Formula & Symmetry & Case & Method & Result \\
\hline
LaBN2 & R-3c & partner: Ag(001) & r²SCAN & work of adhesion W_ad on Ag(001) (r2SCAN) 0.78 J m⁻²; ratio of work of adhesion to work of cohesion for the interface with Ag(001) (DFT-r2SCAN) 0.39; interface energy γ_int with the (001) face of silver from r²SCAN 1.46 J m⁻² \\
trirutile-type Al2TeO6 & - & partner: Ag(001) & r²SCAN & work of adhesion W_ad on Ag(001) (r2SCAN) 1.34 J m⁻²; ratio of work of adhesion to work of cohesion for the interface with Ag(001) (DFT-r2SCAN) 0.67; interface energy γ_int with the (001) face of silver from r²SCAN 1.38 J m⁻² \\
InAl3N4 & I-42m & partner: Ag(001) & r²SCAN & work of adhesion W_ad on Ag(001) (r2SCAN) 1.02 J m⁻² \\